Compound  Symmetry  System  Theory  Remark  Isotropic ²⁰⁷Pb hyperfine coupling a [MHz]  Axial ²⁰⁷Pb hyperfine coupling b (A∥ = a + 2b) [MHz]
alpha-Al2O3  R-3c, No. 167  lead on the aluminum site, charge 0, spin 1/2, about C3 symmetry, nucleus: Pb with 6 O at 2.10 to 2.33 Å, part of the defect and with the most spin  PBEsol on HSE06 geometries  the isotropic part lacks core polarization  37701  26.4